crystal  symmetry  method  volume [Å³/atom]
intermetallic CoFe2Ni5  Cmmm, #65  PET-OMat-S (machine-learned potential)  11